Calculated properties

CaMg5La2(100) surface (I4/mmm, no. 139) (7.4 Å thin film) was studied in HSE, where its work function φ equals 3.14 eV.

Mo3S2Se3Te (Cm, no. 8) was studied in rVV10, where its formation energy equals -0.63 eV atom⁻¹.